First-principles data

B3LYP-D4/C-PCM with 12 explicit outer waters predicts that [Hf(HPO4)(H2PO4)(OH)(H2O)3](aq) (pentagonal bipyramidal, singlet, ligand bound by 3 phosphoryl O, protonated at phosphoryl O ×3; ligand, in any protonation state: phosphate) has a mean Hf–O_phosphoryl distance of 2.155 Å, a mean Hf–OH bond distance of 2.045 Å, an average Hf–O distance to the coordinated water molecules of 2.249 Å, a number of hydrogen bonds donated to outer-sphere water molecules of 7 and a nHB accepted from outer-shell waters of 7.